an optimally tuned hybrid (PBE-based, with a spin-orbit correction) predicts that CdI2-type HfSe2 has a calculated smallest vertical gap minus fundamental gap at the optimally tuned hybrid level of 1.04 eV. r²SCANh gives MgPtBi (space group F-43m) a magnetic moment of 0.0 Bohr magnetons per atom. DFT (r2SCAN) gives the ilmenite-type ZnTiO3 (0001) surface (space group R-3) an E_vac − E_VBM of 6.6 eV. r²SCAN+rVV10 gives the Sc3Ir5Si2 (201) surface (space group P4/mbm) a surface energy γ of 2.3 J m⁻². r²SCAN+U gives Tm3CrO6 (space group R-3) (remark: 4f moments left out; the magnetic order is undecided) a magnetic moment of 0.3 Bohr magnetons per atom. the study of adsorption in HSE06 (starting from r²SCAN's structures) predicts that the CuBeGaSe3 (310) surface (space group C2221) (slab: large) (remark: at this coverage) has a HSE06 ΔE_ads(H) of 0.71 eV. band alignment in G0W0 (on r²SCAN's bands) gives the (0001) surface of Sb3AsS6 (space group R3m) a G0W0 ionization potential of 6.06 eV and an E_vac − E_CBM (G0W0, most stable face) of 5.43 eV. DFT (r2SCAN) gives Cu4MnTe4 (space group P-3m1) (remark: the magnetic order is undecided) a largest site-resolved magnetic moment of 4.37 Bohr magnetons, a Js of 0.00 T, an absolute value of the spin polarization at EF of 0.00 % and an energetic preference for ferromagnetism over the lowest-lying alternative ordering of -2 meV per magnetic atom. the study of adsorption in HSE06 (starting from r²SCAN's structures) gives the RbCd4As3 (10-14) surface (space group R-3m) a HSE06 adsorption energy of CO of -0.06 eV. r²SCAN+rVV10 predicts that Cd3Al2Se6 (space group R3) (remark: with most of the surface rearranged) has a flatness of the minimum-surface-energy crystal shape of 1 and an average surface energy γ_avg of the Wulff particle of 0.49 J m⁻². DFT (r2SCAN) gives the LiPd3 (100) surface (space group Pm-3m) a surface energy γ of 1.5 J m⁻². r²SCANh gives Sr16Rh8Ta7NbO48 (space group I4/m) a calculated bandgap energy of 2.5 eV. DFT (r2SCAN) gives the Ca2ZrO4 (111) surface (space group Pbam) an electron affinity χ from a semilocal functional of 0.90 eV and an ionisation potential from a semi-local functional of 5.31 eV. r²SCAN+rVV10 predicts that Ba2ZrN2 (space group P-3m1) has a volumetric mass density of 5.99 g/cm3, an energy relative to the most stable decomposition products of 194 meV atom⁻¹, a cohesive energy of 5.09 eV/atom and an electronic DOS g(EF) of 0.51 per eV per atom. DFT (r2SCAN) predicts that Ta11Ga4 (space group P2/m) has a magnetic moment of 0.0 Bohr magnetons per atom. DFT (r2SCAN) predicts that the chalcopyrite BeSiP2 (101) surface has a surface energy γ of 1.3 J m⁻². r²SCAN+rVV10 gives KGe3AsP2 (space group Pmc21) a volumetric mass density of 3.66 g/cm3, an energy relative to the most stable decomposition products of 14 meV atom⁻¹ and a cohesive energy of 3.57 eV/atom. DFT (r2SCAN) gives Cd3O2S (space group Cc) an incompressibility of 88 GPa. hybrid DFT (HSE06) predicts that GaPSe4 (space group P-42c) has a calculated direct band gap of 2.24 eV and a calculated E_gap with SO coupling of 2.17 eV. r²SCAN+rVV10 predicts that the K2WSe4 (001) surface (space group Pnma) has an E_vac − E_VBM of 4.9 eV. r²SCAN+U gives Cu5Cr2O10 (space group P-1) a magnetic moment of 0.0 Bohr magnetons per atom. r²SCAN+rVV10 gives the Ca2Pt2Sn (010) surface (space group C2/c) a surface energy γ of 1.1 J m⁻². r²SCAN+rVV10 gives delta′-Ti2N (no spin) a volumetric mass density of 4.86 g/cm3, a cohesive energy of 6.37 eV/atom and an electronic DOS g(EF) of 0.41 per eV per atom. Experimentally, Ti2N (P42/mnm) has a density of 4.91 g/cm³ (X-ray density). hybrid DFT (HSE06) gives Sr4CaCl10 (space group Immm) a V/N of 28 A^3/atom. DFT (r2SCAN) predicts that Ni3RuGe4 (space group Pm) has a shear modulus G of 82 GPa and an E-modulus of 210 GPa. DFT (r2SCAN) gives a dilute As solute in theta-TaN (space group P-6m2) a ΔH_sol(As) of 3.24 eV, an enthalpy of solution of As at saturation of 3.94 eV and a volume change per As solute atom of 13.5 Å^3. r²SCAN+rVV10 gives Y5Sb3 (space group P63/mcm) a shear modulus G of 43 GPa and an E-modulus of 108 GPa. DFT (LDA) predicts that Li9SrPd3 (space group C2/m) (compare: elements) has a volume in the local-density approximation of 16.52 A^3/atom and an E_form calculated within the LDA of -0.279 eV/atom. HSE06+D3 predicts that CdAlSbTe (space group Pmn21) has a magnetic moment of 0.0 Bohr magnetons per atom. HSE06+D3 gives CdGaAlTe4 (space group I-4) a calculated direct band gap of 2.21 eV, a calculated E_gap with SO coupling of 1.51 eV, a volumetric mass density of 5.58 g/cm3 and an energy relative to the most stable decomposition products of 0 meV atom⁻¹. G₀W₀@r²SCAN (with r²SCAN's spin-orbit coupling added) gives Mg3ZnSe4 (space group Pmn21) a calculated Eg^dir (G0W0+SOC) of 4.07 eV and a calculated energy difference between the lowest direct and fundamental quasiparticle gaps (G₀W₀ including spin–orbit coupling) of 0.00 eV. derived from HSE06, and from the study of doping limits (r²SCAN+rVV10, against HSE06's band edges) gives Cu2HgSnSe3S (space group Cm) an energy span from the hole-doping limit to the electron-doping limit of 0.47 eV.